Simulation summary

Mn2ZrSe4 (space group P4122, #91) by r2SCAN -> mean electron mass 0.40 m_e
Cm2O2(CO3) (space group Cmcm, #63) by r2SCAN -> mean electron mass 1.50 m_e